{"formula": "strontium lanthanum nickel germanide (SrLaNi2Ge4)", "sg": "Amm2", "xc": "DFT-r2SCAN", "orbital-resolved DOS at E_F for Sr 4d (eV⁻¹ per Sr atom)": 0.28, "orbital-resolved DOS at E_F for La 5d (eV⁻¹ per La atom)": 0.48, "orbital-resolved DOS at E_F for La 4f (eV⁻¹ per La atom)": 0.079, "orbital-resolved DOS at E_F for Ni 3d (eV⁻¹ per Ni atom)": 0.55, "orbital-resolved DOS at E_F for Ge 4s (eV⁻¹ per Ge atom)": 0.046, "orbital-resolved DOS at E_F for Ge 4p (eV⁻¹ per Ge atom)": 0.28}
{"formula": "As3 Ge3 K1", "sg": "Pnma", "xc": "r2SCAN+rVV10", "formation enthalpy [eV/atom]": -0.25}
{"formula": "pyrochlore Lu2V2O7", "sg": "Fd-3m", "xc": "r2SCAN+U", "B_0 [GPa]": 219}
{"formula": "La5AuZn2 intermetallic", "sg": "I4/mcm", "xc": "DFT-r2SCAN", "EFG V_zz (Zn) [×10²¹ V/m²]": 3.54, "asymmetry parameter η of the Zn EFG tensor": 0.84, "Zn quadrupolar coupling magnitude [MHz]": 10.5, "highest zero-field quadrupole resonance frequency of the Zn nuclei [MHz]": 2.84}
{"formula": "Nb6VW intermetallic", "sg": "Amm2", "xc": "DFT-r2SCAN", "cell volume per atom [Å³ per atom]": 17.3}
{"formula": "K2 S5 Si2", "sg": "C2/c", "xc": "r2SCAN+rVV10", "Si–S nearest-neighbor distance [Å]": 2.03, "K–S nearest-neighbor distance [Å]": 3.14}
{"formula": "SrAuGa intermetallic", "sg": "P-6m2", "xc": "DFT-r2SCAN", "R(450 nm) [%]": 57, "R(550 nm) [%]": 59, "R(633 nm) [%]": 66, "R(650 nm) [%]": 67}
{"formula": "F1 Ga1 K1 O4 P1", "sg": "Pna21", "xc": "DFT-r2SCAN", "effective mass of electrons [m₀]": 0.50}
{"formula": "La2Ga2Al5 intermetallic", "sg": "P4/mmm", "xc": "DFT-r2SCAN", "ρ × λ (worst axis) [×10⁻¹⁶ Ω m²]": 31.3}
{"formula": "Y2NiSn2 intermetallic", "sg": "C2/m", "xc": "DFT-r2SCAN", "C46 [GPa]": -4.9}
{"formula": "Pt2TaGa intermetallic", "sg": "P4/mmm", "xc": "DFT-r2SCAN", "Fermi-level density of states g(E_F) in the presence of SOC [per eV per atom]": 0.78}
{"formula": "Cu3Au12In intermetallic", "sg": "P4/mmm", "xc": "DFT-r2SCAN", "occupation n_5p per In atom": 2.4, "normalized first moment of the occupied In 5p projected density of states about E_F [eV]": -4.44}
{"formula": "NaBaPt2Pb4 intermetallic", "sg": "Amm2", "xc": "DFT-r2SCAN", "ρ × λ (worst axis) [×10⁻¹⁶ Ω m²]": 27.2}
{"formula": "yttrium ruthenium antimonide (YRu4Sb12)", "sg": "Im-3", "xc": "DFT-r2SCAN", "ε′(633 nm)": 16, "imaginary part of the dielectric function at 633 nm": 18}
{"formula": "nickel indium silicide (Ni5InSi)", "sg": "P4/mmm", "xc": "DFT-r2SCAN", "shear modulus [GPa]": 63.5, "Young's modulus [GPa]": 170, "Poisson's ratio ν": 0.34, "theoretical density [g/cm³]": 8.35, "bulk modulus [GPa]": 179, "universal anisotropy factor A_U": 0.60}
{"formula": "LaAuSi3", "sg": "P2/m", "xc": "DFT-r2SCAN", "EFG V_zz (La) [×10²¹ V/m²]": 1.65, "asymmetry parameter η of the La EFG tensor": 0.56, "La quadrupolar coupling magnitude [MHz]": 8.23, "highest zero-field quadrupole resonance frequency of the La nuclei [MHz]": 1.71}
{"formula": "sodium lithium vanadium chloride (Na2LiVCl6)", "sg": "R3", "xc": "r2SCAN+U shifted to the HSE06 gap", "long-wavelength refractive index": 1.74, "optical permittivity ε_opt": 3.02, "refractive index n (λ = 589 nm)": 1.78, "static electronic birefringence": 0.001, "optical anisotropy Δn (589 nm)": 0.001, "Abbe number (ν_d)": 24}
{"formula": "lanthanum rhodium oxide (LaRh4O8)", "sg": "C2/m", "xc": "DFT-HSE06", "calculated direct band gap [eV]": 0.74}
{"formula": "zirconium aluminum silicide (ZrAlSi)", "sg": "Cmcm", "xc": "DFT-r2SCAN", "EFG V_zz (Zr) [×10²¹ V/m²]": 2.65, "asymmetry parameter η of the Zr EFG tensor": 0.30, "Zr quadrupolar coupling magnitude [MHz]": 11.3, "highest zero-field quadrupole resonance frequency of the Zr nuclei [MHz]": 3.32, "EFG V_zz (Al) [×10²¹ V/m²]": -1.40, "asymmetry parameter η of the Al EFG tensor": 0.02}
{"formula": "Co4GaAl3 intermetallic", "sg": "Pmmm", "xc": "DFT-r2SCAN", "C44 [GPa]": 112, "C55 [GPa]": 152, "C66 [GPa]": 151}
{"formula": "sodium chromium neptunium nitride (Na4CrNp3N8)", "sg": "C2/m", "xc": "DFT-r2SCAN", "μ_0M_s [T]": 0.37, "P(E_F) [%]": 100}
{"formula": "Y3Cu2Zn7 intermetallic", "sg": "R-3m", "xc": "DFT-r2SCAN", "formation enthalpy [eV/atom]": -0.34}
{"formula": "Ag1 O5 Se1 Tl1", "sg": "C2/c", "xc": "DFT-r2SCAN", "energy separation between the two highest valence bands [eV]": 0.00}
{"formula": "TaFeOsAl intermetallic", "sg": "F-43m", "xc": "r2SCAN+SOC", "valence-band spin-orbit splitting Δ_SO [eV]": 0.022, "magnitude of the valence-band spin splitting [meV]": 11, "spin splitting Δ_CB [meV]": 0.00, "SOC-induced spin-splitting parameter α (conduction band) [eV Å]": 0.09}